Formula, Case, Theory, Remark, Sc(film)–Ta(electrode) contacts per unit interface area [per nm²], Minimum distance between Sc in the film and Ta in the electrode [angstrom], Mean interfacial bond length between film Sc and electrode Ta [angstrom]
wurtzite-type Al0.86Sc0.14N(0001) capacitor with N-terminated TaN(111) electrodes at zero bias, "8 cation planes thick, ordered alloy with zigzag chains of the rarer cation, rock-salt TaN strained to fit the film, abrupt single-domain model, at the interface that the polarization points away from", r2SCAN+rVV10, not checked against measurements; an electrode reconstructed, 3.3, 3.36, 3.65